Relaxed structures from a DFT study of Ge on Si's site at the C core of the Lomer edge dislocation in SiC (F-43m)

They can include metastable forms and reference structures, such as a clean host or a free molecule. Learned potentials proposed many of the starting structures, and made any amorphous part.

The defect in the dipole's cell (C280GeSi279), relaxed in r2SCAN:
560
Lattice="15.3561 -15.482 -1.5404 15.3562 15.482 1.5401 0 0 12.3218" pbc="T T T"
Si 15.324 -13.82 0
C 16.975 -12.724 0
C 13.935 -12.648 0
Si 15.75 -9.395 0
Si 18.829 -9.442 0
Si 12.742 -9.316 0
Si 9.73 -9.208 0
C 20.433 -8.354 0
C 14.28 -8.262 0
C 17.316 -8.304 0
C 8.188 -8.196 0
C 11.272 -8.207 0
Si 6.649 -5.162 0
Si 9.726 -5.162 0
Si 12.735 -5.072 0
Si 15.732 -4.989 0
Si 18.82 -4.949 0
Si 21.965 -4.881 0
Si 25.121 -4.881 0
C 8.187 -4.177 0
C 5.178 -4.059 0
C 11.197 -4.059 0
C 14.164 -3.907 0
C 17.215 -3.86 0
C 20.339 -3.792 0
C 26.748 -3.793 0
C 23.543 -3.695 0
Si 7.037 -1.039 0
Si 9.337 -1.04 0
Si 4.177 -0.678 0
Si 12.197 -0.678 0
Si 1.125 -0.584 0
Si 15.249 -0.584 0
Si 18.351 -0.516 0
Si 28.73 -0.515 0
Si 21.54 -0.367 -0.002
Si 25.531 -0.381 -0.009
C 15.067 -14.906 1.54
Si 14.08 -11.561 1.542
Si 17.126 -11.631 1.541
C 18.762 -10.56 1.54
C 15.669 -10.487 1.541
C 12.688 -10.364 1.546
Si 8.187 -7.183 1.54
Si 11.273 -7.186 1.541
Si 14.289 -7.194 1.541
Si 17.326 -7.192 1.54
Si 20.435 -7.204 1.54
Si 23.543 -7.209 1.54
C 6.64 -6.176 1.54
C 9.734 -6.176 1.54
C 12.778 -6.118 1.54
C 15.789 -6.081 1.541
C 18.868 -6.075 1.54
C 21.988 -6.037 1.54
Si 8.187 -3.174 1.54
Si 5.25 -3.017 1.54
Si 11.124 -3.017 1.54
Si 14.04 -2.822 1.54
Si 17.095 -2.759 1.54
Si 20.254 -2.668 1.54
Si 26.831 -2.669 1.54
Si 23.54 -2.54 1.54
C 6.771 -2.048 1.54
C 9.603 -2.049 1.54
C 3.929 -1.759 1.54
C 12.445 -1.759 1.54
C 15.464 -1.671 1.54
C 18.557 -1.612 1.54
C 28.527 -1.612 1.54
C 21.767 -1.481 1.54
C 25.313 -1.484 1.54
Si 6.235 1.434 1.54
Si 10.14 1.434 1.54
Si 3.051 1.597 1.54
Si 13.326 1.597 1.54
Si 16.415 1.661 1.54
Si 19.433 1.757 1.54
Si 27.674 1.765 1.54
Si 22.25 2.085 1.54
Ge 24.873 2.058 1.54
C 8.188 2.408 1.54
C 4.782 2.655 1.54
C 11.595 2.654 1.54
C 14.761 2.756 1.54
C 17.811 2.829 1.54
C 20.694 3.046 1.54
C 26.458 3.093 1.54
C 23.514 3.341 1.54
Si 6.622 5.944 1.54
Si 9.753 5.944 1.54
Si 12.903 6.038 1.54
Si 15.983 6.084 1.54
Si 18.993 6.163 1.54
Si 22.001 6.275 1.54
C 8.188 7.11 1.54
C 11.299 7.128 1.54
C 14.417 7.176 1.54
C 17.454 7.217 1.54
C 20.46 7.275 1.54
Si 18.996 10.41 1.54
Si 12.911 10.532 1.541
Si 15.999 10.493 1.54
C 14.516 11.621 1.541
C 17.566 11.575 1.54
Si 15.313 -13.82 3.08
C 13.916 -12.652 3.08
C 16.968 -12.725 3.08
Si 15.75 -9.395 3.081
Si 18.829 -9.443 3.081
Si 12.742 -9.314 3.084
Si 9.729 -9.206 3.081
C 20.432 -8.354 3.081
C 14.28 -8.261 3.083
C 17.315 -8.304 3.081
C 8.187 -8.195 3.081
C 11.271 -8.206 3.081
Si 6.649 -5.162 3.081
Si 9.726 -5.162 3.081
Si 12.735 -5.072 3.081
Si 15.732 -4.988 3.081
Si 18.82 -4.949 3.081
Si 21.965 -4.881 3.081
Si 25.121 -4.881 3.08
C 8.187 -4.177 3.081
C 5.178 -4.059 3.081
C 11.197 -4.059 3.081
C 14.164 -3.906 3.081
C 17.215 -3.86 3.081
C 20.339 -3.792 3.081
C 26.748 -3.793 3.081
C 23.542 -3.695 3.081
Si 7.037 -1.04 3.081
Si 9.337 -1.04 3.08
Si 4.176 -0.678 3.081
Si 12.197 -0.678 3.08
Si 1.125 -0.584 3.081
Si 15.249 -0.584 3.081
Si 18.351 -0.516 3.081
Si 28.73 -0.515 3.08
Si 21.54 -0.367 3.082
Si 25.531 -0.381 3.09
C 5.897 0.376 3.081
C 10.478 0.376 3.081
C 2.799 0.514 3.081
C 13.576 0.514 3.08
C 16.662 0.575 3.081
C 19.756 0.672 3.081
C 27.324 0.675 3.079
C 24.333 1.025 3.135
C 22.713 1.064 3.089
Si 8.188 3.576 3.081
Si 4.908 3.761 3.081
Si 11.468 3.76 3.081
Si 14.607 3.849 3.081
Si 17.656 3.918 3.081
Si 20.607 4.1 3.081
Si 26.492 4.114 3.089
Si 23.541 4.291 3.084
C 6.597 4.782 3.081
C 9.779 4.782 3.081
C 12.971 4.92 3.081
C 16.066 4.992 3.081
C 19.052 5.108 3.081
C 22.01 5.272 3.083
C 25.076 5.269 3.082
Si 11.296 8.277 3.081
Si 14.406 8.288 3.081
Si 17.444 8.286 3.081
Si 20.458 8.296 3.081
C 9.743 9.445 3.081
C 12.864 9.405 3.081
C 15.943 9.399 3.081
C 18.953 9.364 3.081
Si 14.634 12.723 3.081
Si 17.69 12.66 3.081
C 16.266 13.811 3.08
C 15.066 -14.906 4.621
Si 14.073 -11.564 4.621
Si 17.123 -11.632 4.621
C 18.76 -10.561 4.621
C 15.664 -10.489 4.621
C 12.677 -10.374 4.621
Si 8.187 -7.182 4.621
Si 11.272 -7.186 4.621
Si 14.288 -7.194 4.622
Si 17.326 -7.192 4.621
Si 20.435 -7.205 4.621
Si 23.543 -7.209 4.621
C 6.64 -6.176 4.621
C 9.734 -6.176 4.621
C 12.778 -6.117 4.621
C 15.789 -6.081 4.622
C 18.867 -6.075 4.621
C 21.988 -6.037 4.621
Si 8.187 -3.174 4.621
Si 5.25 -3.017 4.621
Si 11.124 -3.016 4.621
Si 14.04 -2.822 4.621
Si 17.096 -2.759 4.621
Si 20.255 -2.668 4.621
Si 26.833 -2.672 4.624
Si 23.543 -2.541 4.622
C 6.771 -2.048 4.621
C 9.603 -2.049 4.621
C 3.929 -1.759 4.621
C 12.445 -1.759 4.621
C 15.464 -1.671 4.621
C 18.558 -1.612 4.621
C 28.528 -1.613 4.621
C 21.77 -1.482 4.622
C 25.319 -1.492 4.627
Si 6.233 1.434 4.621
Si 10.141 1.434 4.621
Si 3.047 1.597 4.621
Si 13.327 1.597 4.621
Si 16.416 1.661 4.621
Si 19.436 1.758 4.621
Si 27.648 1.758 4.62
Si 22.25 2.086 4.624
Si 24.828 2.081 4.635
C 8.187 2.408 4.621
C 4.779 2.655 4.621
C 11.595 2.654 4.621
C 14.762 2.756 4.621
C 17.814 2.829 4.621
C 20.698 3.049 4.622
C 26.384 3.047 4.619
C 23.542 3.321 4.621
Si 6.622 5.944 4.621
Si 9.753 5.944 4.621
Si 12.903 6.038 4.621
Si 15.983 6.084 4.621
Si 18.993 6.163 4.621
Si 22 6.277 4.622
C 8.188 7.11 4.621
C 11.299 7.128 4.621
C 14.417 7.176 4.621
C 17.454 7.217 4.621
C 20.459 7.276 4.622
Si 18.996 10.41 4.621
Si 12.911 10.532 4.621
Si 15.999 10.493 4.621
C 14.516 11.621 4.621
C 17.566 11.575 4.621
Si 15.313 -13.821 6.161
C 13.915 -12.652 6.161
C 16.968 -12.725 6.161
Si 15.747 -9.397 6.161
Si 18.827 -9.443 6.161
Si 12.737 -9.319 6.161
Si 9.728 -9.207 6.161
C 20.432 -8.354 6.161
C 14.277 -8.264 6.161
C 17.314 -8.305 6.161
C 8.187 -8.195 6.161
C 11.27 -8.207 6.161
Si 6.649 -5.161 6.161
Si 9.725 -5.161 6.161
Si 12.735 -5.071 6.161
Si 15.732 -4.988 6.161
Si 18.821 -4.949 6.161
Si 21.966 -4.881 6.161
Si 25.122 -4.882 6.161
C 8.187 -4.176 6.161
C 5.178 -4.059 6.161
C 11.197 -4.058 6.161
C 14.164 -3.906 6.161
C 17.215 -3.86 6.161
C 20.339 -3.792 6.161
C 26.75 -3.796 6.162
C 23.543 -3.696 6.162
Si 7.037 -1.039 6.161
Si 9.337 -1.04 6.161
Si 4.176 -0.678 6.161
Si 12.198 -0.678 6.161
Si 1.124 -0.583 6.161
Si 15.25 -0.583 6.161
Si 18.355 -0.516 6.161
Si 28.732 -0.516 6.161
Si 21.55 -0.366 6.162
Si 25.537 -0.368 6.163
C 5.896 0.376 6.161
C 10.478 0.376 6.161
C 2.798 0.514 6.161
C 13.576 0.514 6.161
C 16.664 0.575 6.161
C 19.761 0.672 6.161
C 27.326 0.672 6.161
C 22.724 1.068 6.163
C 24.362 1.066 6.169
Si 8.187 3.576 6.161
Si 4.907 3.76 6.161
Si 11.468 3.76 6.161
Si 14.608 3.849 6.161
Si 17.657 3.917 6.161
Si 20.607 4.101 6.162
Si 26.477 4.1 6.161
Si 23.543 4.288 6.161
C 6.596 4.782 6.161
C 9.778 4.782 6.161
C 12.971 4.92 6.161
C 16.066 4.992 6.161
C 19.053 5.108 6.161
C 22.012 5.27 6.161
C 25.073 5.27 6.161
Si 11.296 8.277 6.161
Si 14.406 8.288 6.161
Si 17.443 8.286 6.161
Si 20.458 8.296 6.162
C 9.743 9.445 6.161
C 12.864 9.405 6.161
C 15.943 9.399 6.161
C 18.952 9.364 6.161
Si 14.635 12.723 6.161
Si 17.69 12.66 6.161
C 16.266 13.811 6.161
C 15.066 -14.906 7.701
Si 14.073 -11.564 7.701
Si 17.123 -11.632 7.701
C 18.76 -10.561 7.701
C 15.664 -10.489 7.701
C 12.677 -10.374 7.701
Si 8.187 -7.182 7.701
Si 11.272 -7.186 7.701
Si 14.288 -7.194 7.7
Si 17.325 -7.192 7.701
Si 20.435 -7.205 7.701
Si 23.543 -7.21 7.701
C 6.64 -6.176 7.701
C 9.734 -6.176 7.701
C 12.778 -6.118 7.701
C 15.789 -6.081 7.7
C 18.867 -6.075 7.701
C 21.988 -6.037 7.701
Si 8.187 -3.174 7.702
Si 5.25 -3.016 7.702
Si 11.124 -3.016 7.701
Si 14.041 -2.822 7.701
Si 17.096 -2.759 7.701
Si 20.256 -2.667 7.701
Si 26.832 -2.67 7.701
Si 23.544 -2.54 7.701
C 6.771 -2.048 7.702
C 9.603 -2.048 7.701
C 3.929 -1.759 7.702
C 12.445 -1.759 7.701
C 15.465 -1.671 7.701
C 18.559 -1.612 7.701
C 28.528 -1.613 7.701
C 21.771 -1.482 7.701
C 25.317 -1.484 7.701
Si 6.233 1.434 7.701
Si 10.141 1.434 7.701
Si 3.046 1.597 7.701
Si 13.328 1.597 7.701
Si 16.417 1.661 7.701
Si 19.438 1.758 7.701
Si 27.648 1.758 7.701
Si 22.254 2.086 7.701
Si 24.832 2.085 7.701
C 8.187 2.408 7.701
C 4.779 2.655 7.701
C 11.595 2.654 7.701
C 14.763 2.756 7.701
C 17.815 2.829 7.701
C 20.7 3.048 7.701
C 26.386 3.048 7.701
C 23.543 3.323 7.701
Si 6.622 5.944 7.701
Si 9.753 5.944 7.701
Si 12.903 6.038 7.701
Si 15.984 6.084 7.701
Si 18.993 6.163 7.701
Si 22.001 6.275 7.701
C 8.187 7.109 7.701
C 11.299 7.127 7.701
C 14.417 7.176 7.701
C 17.454 7.218 7.701
C 20.46 7.275 7.701
Si 18.996 10.411 7.701
Si 12.912 10.531 7.702
Si 15.999 10.493 7.701
C 14.516 11.621 7.701
C 17.566 11.576 7.701
Si 15.313 -13.82 9.242
C 13.916 -12.651 9.242
C 16.969 -12.725 9.242
Si 15.749 -9.395 9.241
Si 18.829 -9.443 9.241
Si 12.742 -9.314 9.238
Si 9.729 -9.206 9.241
C 20.432 -8.354 9.241
C 14.28 -8.261 9.239
C 17.315 -8.304 9.241
C 8.187 -8.195 9.241
C 11.271 -8.206 9.241
Si 6.649 -5.162 9.242
Si 9.726 -5.162 9.242
Si 12.735 -5.072 9.241
Si 15.732 -4.988 9.241
Si 18.821 -4.949 9.241
Si 21.966 -4.881 9.241
Si 25.122 -4.882 9.241
C 8.187 -4.177 9.242
C 5.178 -4.059 9.242
C 11.197 -4.059 9.242
C 14.164 -3.906 9.241
C 17.215 -3.86 9.241
C 20.339 -3.792 9.241
C 26.75 -3.796 9.24
C 23.543 -3.696 9.241
Si 7.037 -1.039 9.242
Si 9.337 -1.04 9.242
Si 4.176 -0.678 9.242
Si 12.198 -0.678 9.242
Si 1.124 -0.583 9.242
Si 15.25 -0.583 9.241
Si 18.355 -0.516 9.241
Si 28.732 -0.516 9.241
Si 21.55 -0.366 9.241
Si 25.537 -0.368 9.239
C 5.896 0.376 9.242
C 10.478 0.376 9.242
C 2.798 0.514 9.242
C 13.576 0.514 9.242
C 16.664 0.575 9.242
C 19.761 0.672 9.242
C 27.326 0.672 9.241
C 22.724 1.067 9.24
C 24.362 1.066 9.233
Si 8.187 3.576 9.242
Si 4.907 3.76 9.242
Si 11.468 3.76 9.242
Si 14.608 3.849 9.241
Si 17.657 3.917 9.241
Si 20.607 4.101 9.241
Si 26.477 4.1 9.241
Si 23.543 4.288 9.241
C 6.596 4.782 9.242
C 9.778 4.782 9.242
C 12.971 4.92 9.241
C 16.066 4.992 9.241
C 19.053 5.108 9.241
C 22.012 5.27 9.241
C 25.073 5.27 9.241
Si 11.297 8.276 9.241
Si 14.407 8.287 9.241
Si 17.444 8.286 9.242
Si 20.458 8.296 9.241
C 9.743 9.444 9.242
C 12.865 9.404 9.241
C 15.943 9.399 9.241
C 18.952 9.364 9.241
Si 14.635 12.723 9.242
Si 17.69 12.66 9.242
C 16.266 13.811 9.241
C 15.067 -14.906 10.782
Si 14.08 -11.561 10.78
Si 17.126 -11.631 10.781
C 18.762 -10.561 10.781
C 15.669 -10.487 10.781
C 12.688 -10.364 10.776
Si 8.187 -7.183 10.782
Si 11.273 -7.187 10.782
Si 14.289 -7.194 10.781
Si 17.326 -7.192 10.781
Si 20.435 -7.205 10.781
Si 23.544 -7.209 10.782
C 6.64 -6.176 10.782
C 9.734 -6.177 10.782
C 12.778 -6.118 10.782
C 15.789 -6.081 10.781
C 18.868 -6.075 10.781
C 21.988 -6.037 10.781
Si 8.187 -3.174 10.782
Si 5.25 -3.017 10.782
Si 11.124 -3.017 10.782
Si 14.04 -2.822 10.782
Si 17.096 -2.759 10.781
Si 20.255 -2.668 10.781
Si 26.833 -2.672 10.779
Si 23.543 -2.541 10.78
C 6.771 -2.049 10.782
C 9.603 -2.049 10.782
C 3.929 -1.759 10.782
C 12.445 -1.759 10.782
C 15.464 -1.671 10.782
C 18.558 -1.612 10.781
C 28.528 -1.613 10.782
C 21.769 -1.482 10.781
C 25.319 -1.492 10.775
Si 6.233 1.434 10.782
Si 10.141 1.434 10.782
Si 3.047 1.597 10.782
Si 13.327 1.597 10.782
Si 16.416 1.661 10.782
Si 19.436 1.758 10.782
Si 27.648 1.758 10.782
Si 22.25 2.086 10.779
Si 24.828 2.081 10.768
C 8.187 2.408 10.782
C 4.779 2.655 10.782
C 11.595 2.654 10.782
C 14.762 2.756 10.782
C 17.814 2.829 10.782
C 20.698 3.049 10.781
C 26.384 3.047 10.783
C 23.542 3.321 10.781
Si 6.622 5.944 10.782
Si 9.753 5.944 10.782
Si 12.903 6.038 10.782
Si 15.983 6.084 10.782
Si 18.993 6.163 10.782
Si 22 6.277 10.78
C 8.188 7.109 10.782
C 11.299 7.127 10.782
C 14.417 7.176 10.782
C 17.454 7.217 10.782
C 20.459 7.276 10.781
Si 18.996 10.41 10.782
Si 12.912 10.531 10.781
Si 15.999 10.493 10.782
C 14.516 11.621 10.782
C 17.566 11.575 10.782
C 5.897 0.376 12.322
C 10.478 0.376 12.322
C 2.799 0.514 12.322
C 13.575 0.514 12.322
C 16.662 0.575 12.322
C 19.756 0.672 12.322
C 27.325 0.676 12.323
C 24.333 1.025 12.267
C 22.714 1.063 12.313
Si 8.188 3.576 12.322
Si 4.908 3.761 12.322
Si 11.468 3.76 12.322
Si 14.607 3.849 12.322
Si 17.656 3.917 12.322
Si 20.607 4.1 12.322
Si 26.492 4.114 12.313
Si 23.541 4.291 12.319
C 6.597 4.782 12.322
C 9.779 4.782 12.322
C 12.971 4.92 12.322
C 16.066 4.992 12.322
C 19.052 5.108 12.322
C 22.01 5.272 12.319
C 25.076 5.269 12.321
Si 11.296 8.277 12.322
Si 14.406 8.288 12.322
Si 17.444 8.286 12.322
Si 20.458 8.296 12.322
C 9.743 9.445 12.322
C 12.864 9.405 12.322
C 15.943 9.399 12.322
C 18.953 9.364 12.322
Si 14.635 12.723 12.322
Si 17.69 12.66 12.322
C 16.266 13.811 12.322
